Bi₂S₃ (R3̄c), +0.8% strain applied along the [0001] axis | SevenNet-0 (machine-learned potential) (remark: without LO-TO splitting) | highest optical phonon frequency at Γ: 292 cm⁻¹
PbTe2 (I4/mcm), +2.25% shear strain between [110] and [001] | PBEsol (remark: without LO-TO splitting) | highest optical phonon frequency at Γ: 167 cm⁻¹
PbTi₈Ge₃ (Imm2), at 7.5 GPa | PET-MAD-S 1.6 (machine-learned potential) | lowest q = 0 optical phonon frequency ν_opt (minus sign if imaginary): 87.77 cm⁻¹
Sc3PtGa5 (P-62m) | r2SCAN | unit-cell parameter a: 6.646 Å | lattice parameter c: 4.093 Å | volumetric mass density: 7.196 g/cm3 | ⟨d_NN⟩: 2.640 Å